Computed values

rev-vdW-DF2 predicts that the reaction COH* → OH* + C* on Co/Si-terminated CoSi2(110) (remark: the surface itself rearranges) has a C-O bond length in the transition state (breaking bond) of 1.80 Å, a magnitude of the imaginary frequency at the transition state in the rigid-slab approximation of 369 cm⁻¹, a net Bader charge of the adsorbate at the transition state of -1.51 e and a ZPVE correction to the forward barrier height of -0.05 eV.

ωB97M-V//ωB97X-D3(BJ) gives SiCl(NH2)⁺ → Si(NH2)⁺ + Cl (gas phase) (remark: not checked against measurements) a dissociation energy D_0 of 2.22 eV.

r2SCAN+rVV10 gives antipolar orthorhombic HfO2 (Pbca) with 3.12% of the cations replaced by La and 1.56% of the anions by F (fully relaxed, single Hf31LaO63F SQS) an effective coordination number of F of 2.6 and a mean bond length at F sites of 2.204 Å.

r2SCAN meta-GGA gives an O atom (bonded to 1 In, 1 Ga and 1 Zn; 3.27 Å from the defect) at an O vacancy (charge 0; the missing O was bonded to 2 In, 1 Ga and 1 Zn; nearest metals In at 1.8 Å, Zn at 1.9 Å, Ga at 2.2 Å, In at 2.7 Å and Zn at 3.2 Å) in amorphous InGaZnO4 (remark: not checked against measurements; a learned potential made the glass; with the core hole its sign may differ) an initial-state oxygen 1s core-electron binding energy minus its mean value in the film without defects of -0.51 eV and an initial-state O 1s core-level binding energy shift relative to the same atom in the defect-free structure of -0.26 eV.

binary-encounter-Bethe (BEB) theory on Hartree-Fock orbitals with an ωB97M-V threshold gives gaseous Rh(hfac)(CO)2 (name: dicarbonyl(hexafluoroacetylacetonato)rhodium) (remark: not checked against measurements; Hartree-Fock's electronic state may differ from DFT's) a total electron impact ionisation cross-section at 70 eV of 22.8 Å², a total electron impact ionisation cross-section at 100 eV of 24.3 Å², a total electron impact ionisation cross-section at 200 eV of 21.9 Å², a total electron impact ionisation cross-section at 500 eV of 14.2 Å² and a total electron impact ionisation cross-section at 1000 eV of 9.01 Å².

r2SCAN meta-GGA gives an O atom (bonded to 2 In and 2 Zn; 3.37 Å from the defect) at an O vacancy (charge 0; the missing O was bonded to 4 Zn; nearest metals Zn at 1.5 Å, Zn at 1.9 Å, Zn at 2.2 Å, Zn at 2.3 Å and Zn at 3.3 Å) in amorphous oxide of In and Zn in the atomic ratio 1:3 (remark: such values missed their lab check; a learned potential made the glass; includes a lasting rearrangement of the glass) a ¹⁷O C_Q of -0.83 MHz and an electric-field-gradient (EFG) asymmetry η of 0.87.

r2SCAN meta-GGA predicts that Mg segregated to the coincidence interface between Mo(001) and TiN(001) (solute substitution for Mo at a distance of 1.8 Å from the interface plane, one solute per 0.79 nm², 8:9 surface-cell coincidence, 45° rotation, strain on TiN -0.7% and -0.7%) (remark: not checked against measurements; an idealized interface, with no sites tried inside the TiN) has a solute segregation energy, referenced to a substitutional site in bulk Mo (negative values favour segregation) of -0.78 eV.

r2SCAN+rVV10 gives an N atom (bonded to 2 H and N, and to Mg of the surface; one of 2 alike) of intact adsorbed N2H4 on bare (100) face of MgO (areal coverage of 0.71 per square nanometer) an interatomic distance between bonded N and H atoms of 1.02 Å, a N–N bond length of 1.44 Å, a nitrogen–magnesium bond distance to the surface of 2.38 Å and a Δz above the uppermost heavy atom of the adsorbate-free surface of 2.3 Å.

PBE0-D3(BJ)/SMD//B3LYP-D4 gives In-P bond breaking by OH⁻(aq) in InP modeled as an In(OH)2(H2O)-PH2 cluster (3 extra explicit H2O, [etchant] = 1 M, hydrolysis pathway) (remark: this method missed its lab check; the change with temperature is unreliable; the metal has fewer neighbors than in many solids, so may react far more easily than its film; the metal may hold too few waters; ωB97M-V's barriers on metals are below measured ones) a log₁₀(k_TST/s⁻¹) per bond (80 °C, [etchant] = 1 M) of -4.4.

TASK predicts that ScOs2 (space group P6_3/mmc) (remark: not checked against measurements) has a combined area of the spin-up and spin-down Fermi surfaces of 28.1 Å⁻², a v_F (Fermi-surface average) of 3.96 ×10⁵ m/s and a g(E_F), electronic density of states per atom at the Fermi level of 0.823 states/(eV atom).

PBEsol ΔSCF on r2SCAN+rVV10 geometries gives a surface W atom (bonded to 10 W, and to 2 C of the adsorbate; 0.1 Å above the adsorbate-free surface's top heavy atom; one of 2 alike) beside intact adsorbed PhSH on bare W(110) slab (areal coverage of 0.88 per square nanometer) (remark: its lab check passed, but had no case like this; at best metastable, as a reacted form is lower) a W 4f7/2 binding energy (referenced to the Fermi level, calibrated to one measured line) of 31.23 eV and a tungsten 4f7/2 core-electron binding energy shift (ΔCEBE) from the same level in the substrate of -0.16 eV.

r2SCAN meta-GGA predicts that a freestanding 0.71-nm-thick (111)-oriented thin film of Al3Sc (space group Pm-3m) (3 atomic planes, ordered array of 3.5 H adatoms per nm² on the upper surface, at 300 K, current flow in the [10-1] direction, resolved by projecting onto atom-centered spheres) has a fraction of the ballistic conductance carried by the adsorbed H atoms of 0.6 %, a ballistic conductance projected onto layer 1 from the top (Al + Sc), normalized to the total of 31.2 %, a ballistic conductance projected onto layer 2 from the top (Al + Sc), normalized to the total of 38.7 % and a ballistic conductance projected onto layer 3 from the top (Al + Sc), normalized to the total of 29.5 %.

ωB97M-V//ωB97X-D3(BJ) gives the electron-impact fragmentation of AlCl2(AsH3) gas into the cation AlCl(AsH3)⁺ and the atomic anion Cl⁻ (remark: not checked against measurements) a 0 K thermochemical threshold energy of 7.38 eV.

rev-vdW-DF2 predicts that acetylacetone (enol) adsorbed on bare θ-TaN(0001), ending in Ta (non-dissociative adsorption, θ = 1.12 nm⁻²) (remark: the surface is metastable, as it has a lower form) has a length of the shortest adsorbate-to-surface C-Ta bond of 2.18 Å.

PBE0-D3(BJ)//ωB97X-D3(BJ) predicts that the Si(O)H2⁺ + H + 2e⁻ channel in electron ionization of gaseous SiH3O (parent molecule: siloxy radical) (remark: not checked against measurements) has a 0 K thermochemical threshold energy of 11.73 eV.

rev-vdW-DF2 gives CHCCHC(ads) on Cu(111) a d(C_ads–Cu_surf), shortest of 1.92 Å, a max. C-C bond length (adsorbate) of 1.42 Å and a d_C–H of the adsorbed species of 1.10 Å.

r2SCAN meta-GGA predicts that a defect pair of H in an interstitial position and a Zn-for-Al substitution (H_i–Zn_Al) in AlN (charge state 0) has an average net Bader charge of 3 aluminum atoms at a distance of 3.4 Å from the defect centre of 2.41 e.

r2SCAN meta-GGA gives the 30° partial dislocation of Shockley type in SiC (space group F-43m) (Burgers vector 1/6⟨112⟩, line along ⟨110⟩, glide plane (111), core structure: shuffle set, without the glide set's core column, dipole array with cores 14 Å apart) (remark: not checked against measurements; the cell has little or no gap, so it may not be converged) a minimum bond angle at the Si core of 102 ° and an upper limit of the bond-angle range at the Si core of 119 °.

optB88-vdW//r2SCAN+rVV10 gives the reaction [C6H6N]* + Ru(C6H6)(chd) → [C6H6N]Ru(C6H6)* + chd (Ru(C6H6)(chd) = (benzene)(1,3-cyclohexadiene)ruthenium) at a full inhibitor layer of aniline (bound by aniline → C6H6N* + ½ H2; 1.9 per nm²) on Ru(0001) (clean surface) (1.57 nm² of surface per supercell) (remark: not checked against measurements; from a constrained structure, not a true saddle; the true top may be higher) an E_TS − E(separated reactants) of 0.47 eV and an activation energy from the adsorbed state of 1.57 eV.

r2SCAN+rVV10 gives Hf0.25Zr0.75O2 with the monoclinic P21/c structure, Ca acceptors on 3.12% of the cation sublattice, O-site vacancies (1.56%) providing charge compensation (fully relaxed, single Zr24Hf7CaO63 SQS) (remark: not checked against measurements) a bulk modulus K (VRH) of 180 GPa and a G_VRH of 91 GPa.

a collision-limit estimate on ωB97M-V//PBE0-D3(BJ) gives the gas-phase reaction InCl2(dmae) → InCl2 + dmae (dmae: 2-dimethylaminoethoxo) (remark: not checked against measurements) a log10 of an upper bound on the high-pressure rate constant in s⁻¹ at 200 °C of -22.6, a log10 of an upper bound on the high-pressure rate constant in s⁻¹ at 300 °C of -15.1 and a log10 of an upper bound on the high-pressure rate constant in s⁻¹ at 400 °C of -9.8.

r2SCAN meta-GGA gives a freestanding 3.08-nm-thick (111)-oriented thin film of Rh (space group Fm-3m) (14-layer slab) (remark: this method missed its lab check on elements' work functions; magnetic here, unlike the bulk, perhaps spuriously) an electron work function of 5.14 eV.

r2SCAN + T-matrix and Boltzmann transport gives an Y-for-Al substitution (Y_Al) in alpha-Al2O3 (space group R-3c) (neutral defect, directionally averaged) (remark: this method missed its lab check) a k_L (300 K, defect conc. 1e17 cm⁻³) of 39.5 W/mK, a phonon thermal conductivity at 300 K and a defect density of 1 × 10¹⁸ cm⁻³ of 39.2 W/mK, a κ_ph (T = 300 K, n_def = 1 × 10¹⁹ cm⁻³) of 37.1 W/mK, a lattice contribution to the thermal conductivity at 300 K with 1 × 10²⁰ defects per cm³ of 28.1 W/mK and a κ_L at 300 K with 1 × 10²¹ defects/cm³ of 13.6 W/mK.

HSE06 hybrid DFT gives an Y-for-Si substitution (Y_Si) in zinc blende SiGe (chemically ordered alloy, most stable configuration at every charge state) (remark: not checked against measurements) a trap level E_t − E_v (0/1-) of 0.33 eV, a linear pressure coefficient of ε(0/-1) − E_VBM of -24 meV/GPa and a ∂(E_CBM − ε(0/-1))/∂P of 6 meV/GPa.

RPBE//rev-vdW-DF2 predicts that SiN adsorbed on the Al/Rh-terminated RhAl(110) surface (remark: the same calculation in rev-vdW-DF2 missed its lab check) has a reaction energy to form it from the gases NH3, SiH4 and H2 of 0.62 eV.

r2SCAN with semicore states gives a Zn atom (bonded to 5 O at 1.96 to 2.23 Å) in amorphous In-Ga-Zn-O (In:Ga:Zn = 2:2:1) (sample 3, generated by quenching, no defect introduced) (remark: such values missed their lab check; a learned potential made the glass) a ⁶⁷Zn NMR quadrupolar coupling parameter C_Q of -14.0 MHz.

PBE0-D3(BJ)//ωB97X-D3(BJ) predicts that the gas-phase dissociation SnHF2 → SnF2 + H (remark: not checked against measurements) has a bond cleavage energy at 0 K of 0.82 eV.

ωB97M-V/SMD//B3LYP-D4 with no outer waters gives aqueous [Ag(NH2OH)2(H2O)]⁺ (T-shaped, singlet, ligand bound by 2 amine N, protonated at O on N ×2; ligand, in any protonation state: hydroxylamine) a partial charge on Ag from IAO population analysis of 0.68 e, a mean IAO partial charge per coordinated NH2OH of 0.10 e, an IAO-derived charge of the aquo ligand of 0.13 e and an intrinsic atomic orbital (IAO) charge of the most positive hydrogen of 0.429 e.

r2SCAN-D4//PBE0-D3(BJ) gives the gas-phase reaction GeBr3 → GeBr2 + Br a BDE at 298 K of 163.3 kJ mol⁻¹.

r2SCAN meta-GGA gives Cu on Sr's site in cubic SrTiO3 (space group Pm-3m) a net atomic charge of Cu from Bader analysis, defect charge state +1 of 1.26 e, a net atomic charge of Cu from Bader analysis, defect charge state 0 of 1.12 e and a net atomic charge of Cu from Bader analysis, defect charge state -1 of 0.76 e.

r2SCAN+rVV10 predicts that an initially bare wurtzite ZnO(10-10) slab with 1.5 adsorbed HF per nm² (periodic surface cell, 1.34 nm² in area) (remark: from a provisional projection) has a mean ICOHP for H-O pairs where the added H binds to 1 O of -8.94 eV and an ICOBI-derived mean bond order of H–O bonds formed by added H having 1 O in the first coordination shell of 0.68.

optB88-vdW//rev-vdW-DF2 predicts that the reaction Ti(CH3CH(CH3)O)4* + H* → Ti(CH3CH(CH3)O)3* + CH3CH(CH3)OH* on Si-terminated C49-TiSi2(021) (axes a < c < b) (remark: this method puts whole depositions too far uphill) has a ΔE_r (each adsorbed species calculated separately) of 0.83 eV.